Calculated properties

| Formula | Symmetry | System | Theory | Remark | Result |
|---|---|---|---|---|---|
| regular Hf-O bond near the interface of orthorhombic HfO2(100) on amorphous SiO2 | - | 0.6 Å into the orthorhombic HfO2 from interface 1, total charge 0, reaction: Hf-O + HF → Hf-F + H-O | HISS + transition-state theory with a kT/h prefactor | one path at one site in one model; not checked against measurements | log10(k_forward [s⁻¹]), ZPE included, at 125 °C 8.8; log10(k_forward [s⁻¹]), ZPE included, at 400 °C 10.7; zero-point-corrected log10 of the reverse reaction rate in s⁻¹ at 125 °C 5.2; zero-point-corrected log10 of the reverse reaction rate in s⁻¹ at 400 °C 8.6 |
| bilayer of SnSSe (S-Sn-Se from the bottom) sliding from AbC AbC to AbC BcA stacking | - | site order: bottom to top, uppercase = anion | optB86b-vdW | not checked against measurements; sensitive to the choice of valence shells | interlayer binding energy (AbC AbC stacking) 20.73 meV/Å^2; barrier to interlayer sliding from the AbC AbC stacking order 32.00 meV per unit cell; sliding barrier per area out of AbC AbC stacking 2.627 meV/Å^2; interlayer slip barrier from AbC BcA stacking 7.56 meV per unit cell; ideal interlayer shear strength for sliding from AbC AbC stacking 502 MPa |
| monoclinic hafnia | P21/c, #14 | Mg-Nb pair (Mg_{Hf}–Nb_{Hf}), charge 0, spin 1/2, about C1 symmetry, nucleus: Hf with 7 O at 2.03 to 2.23 Å, 2.17 Å from the atom with the most spin | PBEsol on HSE06 geometries | this charge is never the stable one; the isotropic part lacks core polarization | isotropic hyperfine coupling constant of ¹⁷⁷Hf -15.1 MHz; ¹⁷⁷Hf anisotropic hyperfine parameter b (A∥ = a + 2b) -0.51 MHz |
| MoC (molybdenum monocarbide) | P-6m2, #187 | vacancy-mediated Ge diffusion, substituting for C, as a complex with a vacant C site | optB86b-vdW on r2SCAN geometries | not checked against measurements; activation energies built on it missed their lab check | activation energy for migration within the (001) plane 2.70 eV; upper bound on the barrier to 3D long-range migration, E_m 5.06 eV; maximum saddle-point energy of the dopant-moving jumps, with the lowest dopant–vacancy pair as zero 2.42 eV |
| monoclinic WO3 with 3.7 S-for-O substitutions per nm² on its originally clean (001) facet | - | reaction O(surface) + 1/2 S2(g) → S(surface) + 1/2 O2(g), lateral cell area of 1.08 nm² | rev-vdW-DF2//r2SCAN+rVV10 | not checked against measurements | mean ΔE_rxn from zero up to this coverage 1.74 eV |
| cleavage of the Ge–O bond of GeH3-OH by F⁻ in water | - | plus 3 explicit H2O, etchant conc. 1 M, proceeding associatively | ωB97M-V/SMD//B3LYP-D4 | this method missed its lab check; no saddle was found, so a constrained structure stands in for it; a structure keeps a stray imaginary mode | electronic energy of TS2 (Ge-O bond cleavage and H transfer) relative to the separated reactants 37.1 kJ/mol |
| O interstitial near the amorphous HfO2/amorphous InGaZnO4 interface | - | 3.8 Å deep into amorphous HfO2 (interface 1), Q = +2 bonded to 3 Hf, Q = -2 bonded to 1 Ga + 2 Hf + 1 In | HSE06 | one site in one model; the defect moves or rebonds away from this site; not converged with the cell's size; this method missed its lab check | (+2/0) charge transition level above the VBM of amorphous InGaZnO4 1.59 eV; E_C − E_t (+2/0, a-InGaZnO4) 1.03 eV; (+2/0) charge transition level above the VBM of amorphous HfO2 1.28 eV; E_C − E_t (+2/0, a-HfO2) 4.27 eV |
| 4H-silicon carbide | P63mc, #186 | Re replacing Si, 4H polytype, charge +2, spin 1/2, on the quasi-cubic site of Si, about C1 symmetry, nucleus: Si with 4 C at 1.86 to 1.92 Å, 3.11 Å from the atom with the most spin, mean of 3 alike | HSE06 | the isotropic part lacks core polarization | ²⁹Si principal hyperfine coupling constant (smallest in magnitude) -43.6 MHz; ²⁹Si A-tensor principal component of second-largest magnitude -44.0 MHz; silicon-29 hyperfine interaction along the principal axis of strongest coupling -56.8 MHz |
| adsorbate-free Cu(111) | - | Sn atom (bonded to 4 F) of intact adsorbed SnF4, adsorbate coverage of 1.14 per nm² | RPBE ΔSCF on r2SCAN+rVV10 geometries | not checked against measurements; partly dissociated, with a bond stretched by over 18% | E_B(Sn 3d5/2) + Φ(adsorbate-free surface) − E_B(Sn 3d5/2 of Sn bonded to 4 F in gas-phase SnF4) -4.61 eV |
| CoAl (cobalt aluminide) | Pm-3m, #221 | (110)[001] shear superimposed on a constant hydrostatic tensile stress of 2 GPa, other stress components relaxed, stress and strain relative to the hydrostatic state | r2SCAN | run without spin, though a magnetic state lies lower at the highest stress | effective elastic constant of the slowest sound wave at shear strain γ = 24.5% 6.8 GPa |
| Li-doped wurtzite ZnO with 8.33% cation substitution and compensating O vacancies on 4.17% of O sites | - | 0 GPa, one Zn44Li4O46 quasirandom supercell, lowest of the unconstrained ferroelectric switching paths found, 48 formula units | LDA | not checked against measurements | barrier height for polarization switching 52.0 meV per formula unit |
| α-In2Se3-type monolayer of Al2Se3 at the transition state of uniform reversal with its dipole like the polar form's | - | 4-fold metal below, 6-fold metal above, D/ε0 applied along the layer normal, positive up, atoms held in place | PBEsol | not checked against measurements | energy at -2 V/nm minus that of the polar form in the same field 76.03 meV per 5-atom cell; energy at -1 V/nm minus that of the polar form in the same field 71.65 meV per 5-atom cell; energy at -0.4 V/nm minus that of the polar form in the same field 69.05 meV per 5-atom cell; energy at 0 V/nm minus that of the polar form in the same field 67.32 meV per 5-atom cell; energy at 0.4 V/nm minus that of the polar form in the same field 65.61 meV per 5-atom cell; energy at 1 V/nm minus that of the polar form in the same field 63.07 meV per 5-atom cell |
| Pt (platinum) | Fm-3m, #225 | O interstitial at the (1/2)⟨110⟩ dislocation of 60° character, Burgers vector b = 1/2⟨110⟩, ξ = ⟨110⟩, glide on (111), linear defect density of 1 per 8.3 Å | RPBE on PBEsol geometries | the same calculation in r2SCAN missed its lab check in other metals | binding energy to the dislocation (positive = attractive) 1.11 eV |
| Cl diffusion along the Σ5 (001) twist grain boundary in bcc Mo | - | - | r2SCAN | this method missed its lab check | relative stability of substitutional Cl (energy above the lowest-energy Cl state there) 0.14 eV; excess energy of the Cl_Mo–V_Mo defect complex over the most favorable Cl state there 0.88 eV; relative energy of the Cl interstitial or interstitialcy, referenced to the most stable Cl state there 0.00 eV |
| α-quartz SiO2(10-10) (vicinal silanol density 7.6 nm⁻²) | - | C atom (in C5H16NSi, which has no bond to the surface; bonded to 3 H and Si; C-Si 1.85 Å; one of 2 alike) of reacted SiMe3(NMe2) (turned into C5H16NSi (with H from the slab, with no bond to the surface)), adsorbate coverage of 0.76 per nm² | r2SCAN ΔSCF on r2SCAN+rVV10 geometries | not checked against measurements; other products may be lower | C 1s core-level shift relative to C bonded to 3 H and one Si in gas-phase SiMe3(NMe2) 0.75 eV; initial-state contribution to ΔE_B(C 1s), referenced to the C site with one Si and 3 H neighbors in (CH3)3SiN(CH3)2(g) 1.48 eV; relaxation contribution to the C 1s XPS chemical shift (referenced to C with 3 H and one Si as bonded neighbors in TMSDMA vapor) -0.73 eV |
| AsH3 adsorbed on hydroxylated β-Ga2O3(010), with 5.8 terminal OH and 5.8 bridging OH per nm² | - | coverage 0.73 per nm², intact | r2SCAN+rVV10 | - | shortest As_ads–Ga_surf bond distance 3.09 Å; maximum adsorption-induced As–H bond length change -0.007 Å |
| polar orthorhombic (Pca21) HfO2 with Sc on 12.5% of the cation sites and compensating vacancies on 3.12% of the O sites | - | epitaxially strained to the (111) plane of the polar phase at 0% biaxial strain, in its own lowest-energy orientation, single Hf28Sc4O62 SQS | r2SCAN+rVV10 | - | effective coordination of Sc atoms 6.1; mean Sc bond length 2.127 Å; effective coordination of Hf atoms 6.6; mean Hf bond length 2.126 Å; effective coordination of O atoms 3.4; mean O bond length 2.126 Å |
| rutile germania | - | Ca replacing Ge | DD-RSH-CAM | - | zero-phonon energy for electron capture at a centre of charge -1 3.13 eV; relaxation energy for electron capture in charge state -1 1.55 eV; average vibrational quantum for electron capture by a centre of charge -1 61 meV; lower bound to the Huang-Rhys S factor for electron capture at a centre in charge state -1 25.5; configuration-coordinate crossing-point barrier for electron capture by the -1 charge state 0.40 eV; photoluminescence peak energy for radiative recombination of a conduction-band electron with the defect in charge state -1 1.58 eV |
| O vacancy decorated with 2 F atoms near the amorphous ZrO2/amorphous Al2O3 interface | - | 0.1 Å from interface 1 on the amorphous Al2O3 side | TASK | one site in one model; shallow levels aren't counted; a nearby site is lower; a lower state of another sort isn't counted; includes a wider rearrangement of the stack; its depth differs with its charge | q(E_F = E_VBM), a-ZrO2 2 e; defect charge state with the Fermi level at the conduction band edge of amorphous ZrO2 0.00 e |
| [WO(C6H4O2)(OH)(H2O)2](aq) | - | distorted octahedral, doublet, ligand bound by 2 phenolic O; ligand, in any protonation state: catecholate | B3LYP-D4/C-PCM with no outer waters | - | shortest bond length from W to the ligand's phenolic O 1.978 Å; longest bond length from W to the ligand's phenolic O 2.028 Å; length of the terminal W–oxo bond 1.727 Å; bond distance between tungsten and the hydroxyl oxygen 1.966 Å; shortest tungsten–water bond length 2.177 Å; max. tungsten–water bond length r(W–O_w) 2.361 Å |
| wurtzite aluminum nitride | - | S-vacancy pair (S_{N}–v_{N}), lowest-energy configuration for each charge state | HSE06 | not checked against measurements | change in defect formation energy at -1.5% volumetric strain under hydrostatic deformation, charge state 0 260 meV; change in defect formation energy at +1.5% volumetric strain under hydrostatic deformation, charge state 0 -262 meV; change in defect formation energy at -2% biaxial strain in the (001) plane for charge state 0 371 meV; change in defect formation energy at +2% biaxial strain in the (001) plane for charge state 0 -516 meV; ΔE_form (-1% strain, uniaxial stress ∥ [100], q = 0, most stable orientation) 28 meV; ΔE_form (+1% strain, uniaxial stress ∥ [100], q = 0, most stable orientation) -140 meV |
| a-InZnO (In:Zn = 1:2) | - | Zn atom (bonded to 4 O; 3.52 Å from the defect) at interstitial H (charge -1; as H on metal; nearest metals Zn at 1.7 Å, Zn at 1.7 Å, Zn at 2.6 Å, Zn at 2.7 Å and Zn at 2.9 Å) | r2SCAN | not checked against measurements; a learned potential made the glass; usually not the lowest form at this charge; includes a lasting rearrangement of the glass; without the cell's charged background, about 0.2 eV higher per unit of positive charge; with the core hole its sign may differ | Zn 1s XPS binding energy shift (initial-state approximation) referenced to the mean of all Zn sites in the defect-free film 0.06 eV; Zn 1s binding energy shift in the initial-state approximation, relative to the same atom without the defect 0.06 eV |
| reaction Ir(C2H4)2(acac)* → Ir(C2H4)(acac)* + C2H4* on Ir(211) precovered with 7.7 NH per nm² | - | 1.82 nm² cell, acac: acetylacetonate | harmonic transition-state theory on RPBE//rev-vdW-DF2 | the barrier may be far too high, as the path may not begin at the reactant's lowest pose; may be too fast, as any rise to the separated fragments isn't counted; the reactant is unbound in this method, so this means little | decadic logarithm of the forward rate coefficient in s⁻¹ at 200 °C 6.8; decadic logarithm of the forward rate coefficient in s⁻¹ at 300 °C 8.1; decadic logarithm of the forward rate coefficient in s⁻¹ at 400 °C 9.0 |
| pyridine adsorbed on clean GaP(110) | - | coverage 0.80 × 10¹⁴ cm⁻², molecular state | r2SCAN+rVV10 | - | surface distortion energy 0.23 eV; distortion energy of the adsorbate, E_dist,ads 0.02 eV; interaction energy between the deformed adsorbate and the deformed surface -1.70 eV; nonlocal vdW term of the adsorption energy -0.31 eV |